Compound; Case; Method; Remark; Result
aqueous cleavage of the Si-C bond of SiF3-CH2SiH3 (a cluster model of SiC or SiCO) by F⁻ with NH4⁺; with 3 extra water molecules treated explicitly, 1 mol L⁻¹ preassembled etchant, via an associative pathway; ωB97M-V/C-PCM//B3LYP-D4; "this method missed its lab check; the change with temperature is unreliable"; log10 of the Eyring rate per bond in s⁻¹ (80 °C, 1 mol/L of preassociated etchant) -5.9
Si-Si bond breaking by HF in the presence of H3O⁺ in water for silicon modeled as a SiH2(OH)-SiH3 cluster; with 3 extra water molecules treated explicitly, 1 mol L⁻¹ preassembled etchant, via an associative pathway; ωB97M-V/C-PCM//B3LYP-D4; "this method missed its lab check; the change with temperature is unreliable"; log10 of the Eyring rate per bond in s⁻¹ (80 °C, 1 mol/L of preassociated etchant) -6.5
the aqueous oxidation of the Zn-S bond of Zn(OH)(H2O)2-SH (a cluster model of ZnS) by Br2; 3 further explicit waters, etchant at 1 mol/L, multistep oxidation; r2SCAN-D4/SMD//B3LYP-D4; "this method missed its lab check; the change with temperature is unreliable; the metal has fewer neighbors than in many solids, so may react far more easily than its film; the metal may hold too few waters; ωB97M-V's barriers on metals are below measured ones"; log10 of the Eyring rate per bond in s⁻¹ (80 °C, 1 mol/L of etchant) 5.1
wet-etch step in which aqueous OH⁻ breaks the Y-O bond of the Y2O3 cluster model Y(OH)F(H2O)-OY(OH)2(H2O); 3 more waters included explicitly, 1 mol dm⁻³ etchant, proceeds by hydrolysis; r2SCAN-D4/SMD//B3LYP-D4; "this method missed its lab check; the change with temperature is unreliable; the metal has fewer neighbors than in many solids, so may react far more easily than its film; the metal may hold too few waters; ωB97M-V's barriers on metals are below measured ones; forms with a further bridge, which can be much lower, were left out"; log10 of the Eyring rate per bond in s⁻¹ (80 °C, 1 mol/L of etchant) 7.9
wet-etch step in which aqueous HF2⁻ breaks the Ge-O bond of the GeO2 cluster model Ge(OH)3-OGe(OH)3; explicit solvation by 6 further H2O, 1 mol dm⁻³ etchant, by an associative mechanism; PBE0-D3(BJ)/SMD//B3LYP-D4; "this method missed its lab check; the change with temperature is unreliable"; log10 of the Eyring rate per bond in s⁻¹ (80 °C, 1 mol/L of etchant) 8.6
the aqueous cleavage of the Zr-O bond of Zr(OH)3-OZr(OH)3 (a cluster model of ZrO2) by H3PO4; 3 further explicit waters, etchant at 1 mol/L, a path on which the metal first binds the new group; LC-ωPBE-D3(BJ)/SMD//B3LYP-D4; "this method missed its lab check; the change with temperature is unreliable; the metal has fewer neighbors than in many solids, so may react far more easily than its film; the metal may hold too few waters; ωB97M-V's barriers on metals are below measured ones; forms with a further bridge, which can be much lower, were left out"; "log10 of the Eyring rate per bond in s⁻¹ (80 °C, 1 mol/L of etchant) 4.7; log10 of the Eyring rate per bond in s⁻¹ (160 °C, 1 mol/L of etchant) 6.3"
acid hydrolysis of the Ge–O bond in Ge(OH)F2-OSiH3 (a cluster model of SiGe oxide) with aqueous H3O⁺; explicit solvation by 3 further H2O, 1 mol dm⁻³ etchant, by an associative mechanism; r2SCAN-D4/SMD//B3LYP-D4; "this method missed its lab check; the change with temperature is unreliable; probably too high, as the hydronium must stay beside the bond"; "log10 of the Eyring rate per bond in s⁻¹ (80 °C, 1 mol/L of etchant) 4.4; log10 of the Eyring rate per bond in s⁻¹ (160 °C, 1 mol/L of etchant) 4.0"
joint attack of aqueous HF and H3O⁺ on cluster-modeled low-k organosilicate (Si(OH)F2-CH3) with Si-C bond rupture; with 3 extra water molecules treated explicitly, 1 mol L⁻¹ preassembled etchant, via an associative pathway; DLPNO-CCSD(T)/CBS//B3LYP-D4 plus ωB97M-V/SMD solvation; "this method missed its lab check; the change with temperature is unreliable"; log10 of the Eyring rate per bond in s⁻¹ (80 °C, 1 mol/L of preassociated etchant) -11.6
the aqueous cleavage of the Hf-N bond of Hf(NH2)3-NHHf(NH2)3 (a cluster model of a nitrogen-rich nitride of Hf) by H2O2 (keeping its O-O bond); 3 further explicit waters, etchant at 1 mol/L, a path on which the metal first binds the new group; LC-ωPBE-D3(BJ)/SMD//B3LYP-D4; "this method missed its lab check; rough, as its top isn't a saddle; the metal has fewer neighbors than in many solids, so may react far more easily than its film; the metal may hold too few waters; ωB97M-V's barriers on metals are below measured ones; forms with a further bridge, which can be much lower, were left out"; log10 of the Eyring rate per bond in s⁻¹ (25 °C, 1 mol/L of etchant) 2.9
the aqueous cleavage of the Si-H bond of Si(SiH3)(OH)2-H (a cluster model of silicon) by water (helped by NH3); 3 further explicit waters, etchant at 1 mol/L, associative path; LC-ωPBE-D3(BJ)/SMD//B3LYP-D4; "this method missed its lab check; the change with temperature is unreliable"; log10 of the Eyring rate per bond in s⁻¹ (80 °C, 1 mol/L of etchant) 1.0
aqueous-phase oxidation of Ga(OH)2(H2O)-AsH2 (a model cluster for GaAs) with H2O2 at the Ga-As bond; stepwise oxidation mechanism, 6 additional explicit waters, etchant concentration 1 mol/L; r2SCAN-D4/SMD//B3LYP-D4; "this method missed its lab check; the change with temperature is unreliable; the metal has fewer neighbors than in many solids, so may react far more easily than its film; the metal may hold too few waters; ωB97M-V's barriers on metals are below measured ones"; log10 of the Eyring rate per bond in s⁻¹ (80 °C, 1 mol/L of etchant) 4.7
the aqueous cleavage of the In-O bond of In(OH)2(H2O)-OIn(OH)2(H2O) (a cluster model of In2O3) by HO2⁻ (keeping its O-O bond); 3 further explicit waters, etchant at 1 mol/L, a path on which the metal first binds the new group; ωB97M-V/C-PCM//B3LYP-D4; "this method missed its lab check; the change with temperature is unreliable; the metal has fewer neighbors than in many solids, so may react far more easily than its film; the metal may hold too few waters; ωB97M-V's barriers on metals are below measured ones; forms with a further bridge, which can be much lower, were left out"; log10 of the Eyring rate per bond in s⁻¹ (80 °C, 1 mol/L of etchant) 6.4